VPt3Se5Te3 (space group P3m1), Sb substituting for Te (site 2 of 3), 1 in 9 by PBEsol+DMFT => largest lasting moment of a d shell in the paramagnet 1.943 μB, largest instantaneous moment of a d shell 2.462 μB
AsCaFRh (space group P4/nmm), (100) surface plane, 10.0 Å thin film by PBEsol+DMFT => largest lasting moment of a d shell in the paramagnet 0.038 μB, largest instantaneous moment of a d shell 1.172 μB, mass enhancement of the quasiparticles 1.058
C3TaVW (space group P3m1), titanium substituting for vanadium (Ti(V)), 1 out of 4 by PBEsol+DMFT => largest lasting moment of a d shell in the paramagnet 0.232 μB, largest instantaneous moment of a d shell 1.774 μB
CaRu2S6 (space group P-31m) by PBEsol+DMFT => largest lasting moment of a d shell in the paramagnet 0.038 μB, largest instantaneous moment of a d shell 1.334 μB
TlMnCl3 (space group Pnma), (001) surface, 14.4 Å film by PBEsol+DMFT => largest lasting moment of a d shell in the paramagnet 4.877 μB, largest instantaneous moment of a d shell 4.889 μB
Na2Se4TaV (space group P-6m2), tellurium substituting for selenium (Te(Se)) (3-fold site), 1 out of 16 by PBEsol+DMFT (remark: doubtful: the result may owe much to the strain of another method's geometry) => largest lasting moment of a d shell in the paramagnet 1.261 μB, largest instantaneous moment of a d shell 2.267 μB
GeMoO2 (space group R-3m), (11-20) surface plane, 4.2 Å thin film by PBEsol+DMFT => largest lasting moment of a d shell in the paramagnet 0.815 μB, largest instantaneous moment of a d shell 1.696 μB, mass enhancement of the quasiparticles 1.967
L12 TiPt3 (space group Pm-3m) by PBEsol+DMFT => largest lasting moment of a d shell in the paramagnet 0.109 μB, largest instantaneous moment of a d shell 1.555 μB
As3H4MnNS6 (space group R3), oxygen substituting for nitrogen (O(N)), 1 out of 4 by PBEsol+DMFT => largest lasting moment of a d shell in the paramagnet 4.800 μB, largest instantaneous moment of a d shell 4.821 μB
L10 FePt (space group P4/mmm) by PBEsol+DMFT => largest lasting moment of a d shell in the paramagnet 2.660 μB, largest instantaneous moment of a d shell 2.866 μB
L12 Fe3Ga, silver substituting for gallium (Ag(Ga)), 1 out of 8 by PBEsol+DMFT => largest lasting moment of a d shell in the paramagnet 1.851 μB, largest instantaneous moment of a d shell 2.370 μB
FeLiNbSn (space group F-43m) by PBEsol+DMFT => largest lasting moment of a d shell in the paramagnet 0.070 μB, largest instantaneous moment of a d shell 1.748 μB
InS6Ti3 (space group P-3m1), oxygen substituting for sulfur (O(S)) (site 1 of 3), 1 out of 24 by PBEsol+DMFT => largest lasting moment of a d shell in the paramagnet 0.159 μB, largest instantaneous moment of a d shell 1.496 μB
Tb2Pd2In (space group P4/mbm), (100) surface, 3.8 Å film by PBEsol+DMFT => largest lasting moment of a d shell in the paramagnet 0.000 μB, largest instantaneous moment of a d shell 0.765 μB, mass enhancement of the quasiparticles 1.005
Sr3LaFe4O12 (space group Im-3m) by PBEsol+DMFT => largest lasting moment of a d shell in the paramagnet 3.901 μB, largest instantaneous moment of a d shell 4.040 μB
BrH3K2Pd (space group Amm2) by PBEsol+DMFT => largest lasting moment of a d shell in the paramagnet 0.021 μB, largest instantaneous moment of a d shell 0.688 μB
FeMgPtRh (space group F-43m), (110) surface plane, 8.6 Å thin film by PBEsol+DMFT => largest lasting moment of a d shell in the paramagnet 2.925 μB, largest instantaneous moment of a d shell 3.052 μB
Cs2F6RbTi (space group I4/m), oxygen substituting for fluorine (O(F)) (6-fold site), 1 out of 18 by PBEsol+DMFT => largest lasting moment of a d shell in the paramagnet 0.974 μB, largest instantaneous moment of a d shell 1.222 μB
rock salt CHf, palladium substituting for hafnium (Pd(Hf)), 25% Pd doping by PBEsol+DMFT => largest lasting moment of a d shell in the paramagnet 0.042 μB, largest instantaneous moment of a d shell 0.981 μB
Ni2Pt (space group I41/amd) by PBEsol+DMFT => largest lasting moment of a d shell in the paramagnet 0.315 μB, largest instantaneous moment of a d shell 1.056 μB, mass enhancement of the quasiparticles 1.880
Co5Ta3Ti3W (space group Imm2) by PBEsol+DMFT => largest lasting moment of a d shell in the paramagnet 0.525 μB, largest instantaneous moment of a d shell 1.602 μB, mass enhancement of the quasiparticles 1.589
W2MoSiC4 (space group P3m1) by PBEsol+DMFT => largest lasting moment of a d shell in the paramagnet 0.202 μB, largest instantaneous moment of a d shell 1.766 μB
Cr3Pd (space group Pm-3n) by PBEsol+DMFT => largest lasting moment of a d shell in the paramagnet 0.568 μB, largest instantaneous moment of a d shell 2.162 μB, mass enhancement of the quasiparticles 1.606
ZrCoGe (space group P4/nmm) by PBEsol+DMFT => largest lasting moment of a d shell in the paramagnet 0.241 μB, largest instantaneous moment of a d shell 1.423 μB, mass enhancement of the quasiparticles 1.266